Simulation summary

Formula, System, Theory, Hirshfeld charge on the Rh in the first product [e], O-H distance (new bond in the second product) [Å], O-H Mayer bond order (new bond in the second product), Hirshfeld charge on the O in the second product [e]
gas-phase abstraction Rh(MeCp)(chd) + O → Rh(cyclo[CH2CHCHCHCHCH])(MeCp) + OH, "chd: 1,3-cyclohexadiene", ωB97X-D3(BJ), 0.30, 0.98, 0.99, -0.17